Calculated properties

LAK on r2SCAN geometries predicts that an O atom (of a hydroxyl; neighbours Zn at 2.03 Å (which has 5 O), Zn at 2.05 Å (4 O), Zn at 2.18 Å (6 O); H at 0.971 Å; 0.97 Å from the defect) at interstitial H (charge -1; as a hydroxyl; nearest metals Zn at 2.4 Å, Zn at 2.5 Å, Zn at 2.5 Å, Zn at 2.6 Å and In at 3.0 Å) in amorphous In-Zn oxide (In:Zn = 2:1) (remark: such values missed their lab check; a learned potential made the glass; it may ionize in a larger cell; metals trap two of the electrons, and in HSE06 such forms are almost never as stable as charge +1) has a NQCC C_Q for ¹⁷O of -6.12 MHz and an EFG asymmetry parameter η of 0.45.
HSE06 on r2SCAN geometries gives an O atom (bonded to 3 In at 2.04 to 2.13 Å) in amorphous In-Ga-Zn oxide (In:Ga:Zn = 4:1:1) (defect-free, quenched sample 7) (remark: such values missed their lab check; a learned potential made the glass) a NQCC C_Q for ¹⁷O of 5.28 MHz.
HSE06 on r2SCAN geometries predicts that an O atom (bonded to 1 In, 2 Ga and 1 Zn; 3.01 Å from the defect) at an O vacancy (charge 0; the missing O was bonded to 2 In and 1 Ga; nearest metals Ga at 1.5 Å, In at 1.7 Å, In at 2.5 Å, Ga at 2.8 Å and Zn at 3.1 Å) in amorphous indium gallium zinc oxide with an atomic ratio of In:Ga:Zn = 2:3:1 (remark: such values missed their lab check; a learned potential made the glass) has a NQCC C_Q for ¹⁷O of -2.66 MHz.
r2SCAN meta-GGA gives an O atom (bonded to 2 In and 1 Ga at 1.88 to 2.12 Å) in amorphous In-Ga oxide (In:Ga = 2:1) (defect-free, quenched sample 4) (remark: such values missed their lab check; a learned potential made the glass) a NQCC C_Q for ¹⁷O of 3.60 MHz and an EFG asymmetry parameter η of 0.41.
r2SCAN meta-GGA gives an O atom (bonded to 4 In; 3.22 Å from the defect) at an O vacancy (charge +2; the missing O was bonded to 3 In; nearest metals In at 2.3 Å, In at 2.5 Å, In at 3.2 Å, In at 3.6 Å and In at 3.7 Å) in amorphous oxide of In and Zn in the atomic ratio 5:1 (remark: such values missed their lab check; a learned potential made the glass; includes a lasting rearrangement of the glass) a NQCC C_Q for ¹⁷O of 2.01 MHz and an EFG asymmetry parameter η of 0.66.
LAK on r2SCAN geometries gives an O atom (bonded to 1 Ga and 2 Zn; 2.78 Å from the defect) at an O vacancy holding two H (charge +2; as one H on metal and a hydroxyl; the missing O was bonded to 2 Ga and 1 Zn; nearest metals Ga at 1.8 Å, Ga at 1.9 Å, Zn at 3.2 Å, Ga at 3.4 Å and Ga at 3.5 Å) in amorphous Ga-Zn oxide (Ga:Zn = 2:1) (remark: such values missed their lab check; a learned potential made the glass) a NQCC C_Q for ¹⁷O of 4.53 MHz.
HSE06 on r2SCAN geometries predicts that an O atom (bonded to 3 In at 2.06 to 2.17 Å) in amorphous In₂O₃ (a-In₂O₃) (sample 6, generated by quenching, no defect introduced) (remark: such values missed their lab check; a learned potential made the glass) has a NQCC C_Q for ¹⁷O of 5.04 MHz.
HSE06 on r2SCAN geometries predicts that an O atom (bonded to 1 In and 2 Zn; 2.82 Å from the defect) at interstitial H (charge -1; as H on metal; nearest metals Zn at 1.7 Å, Zn at 1.7 Å, Zn at 2.1 Å, Zn at 2.6 Å and In at 3.1 Å) in amorphous oxide of In and Zn in the atomic ratio 1:5 (remark: such values missed their lab check; a learned potential made the glass; usually not the lowest form at this charge) has a NQCC C_Q for ¹⁷O of -3.28 MHz.
LAK on r2SCAN geometries predicts that an O atom (bonded to 1 In, 1 Ga and 2 Zn; 3.97 Å from the defect) at interstitial H (charge +1; as a hydroxyl; nearest metals Ga at 2.2 Å, Ga at 2.4 Å, Zn at 2.5 Å, In at 3.0 Å and In at 3.0 Å) in amorphous In-Ga-Zn oxide (In:Ga:Zn = 3:2:1) (remark: such values missed their lab check; a learned potential made the glass; the sign means little, as η is near 1) has a NQCC C_Q for ¹⁷O of 1.20 MHz.
r2SCAN meta-GGA gives an O atom (bonded to 2 In and 1 Ga at 1.83 to 2.20 Å) in amorphous In-Ga oxide (In:Ga = 1:2) (defect-free, quenched sample 7) (remark: such values missed their lab check; a learned potential made the glass; the sign means little, as η is near 1) a NQCC C_Q for ¹⁷O of 3.59 MHz and an EFG asymmetry parameter η of 0.91.
HSE06 on r2SCAN geometries gives an O atom (bonded to 1 In, 1 Ga and 2 Zn; 3.07 Å from the defect) at an O vacancy holding one H (charge -1; as H on metal; the missing O was bonded to 3 In; nearest metals In at 1.7 Å, In at 1.7 Å, In at 2.2 Å, Zn at 3.1 Å and Zn at 3.3 Å) in a-InGaZnO₄ at a low density of 4.75 g/cm³ (remark: such values missed their lab check; a learned potential made the glass; it may ionize in a larger cell; metals trap two of the electrons, and in HSE06 such forms are almost never as stable as charge +1; the sign means little, as η is near 1) a NQCC C_Q for ¹⁷O of 3.61 MHz.
HSE06 on r2SCAN geometries predicts that an O atom (of a hydroxyl; neighbours Ga at 1.93 Å (which has 5 O), Ga at 2.11 Å (4 O); H at 0.968 Å; 0.97 Å from the defect) at interstitial H (charge -1; as a hydroxyl; nearest metals Ga at 2.4 Å, Ga at 2.6 Å, Zn at 2.7 Å, Ga at 3.0 Å and Ga at 3.2 Å) in amorphous oxide of Ga and Zn in the atomic ratio 5:1 (remark: such values missed their lab check; a learned potential made the glass; metals trap two of the electrons; includes a lasting rearrangement of the glass) has a NQCC C_Q for ¹⁷O of 7.70 MHz and an EFG asymmetry parameter η of 0.73.